First-principles data

* RhPt4 (space group R-3m), (10-11) surface, 4.8 Å film: SOGGA work function 5.6 eV
* SiP, As substituting for Si in a sheet, 1 in 32: DFT-LDA work function 4.8 eV
* RuCoNi (space group C2/m), (100) surface, 10.5 Å film: HSE (remark: doubtful) work function 3.8 eV
* Ca4PdIn (space group C2/c), (001) surface, 11.2 Å film: rev-vdW-DF2 work function 2.8 eV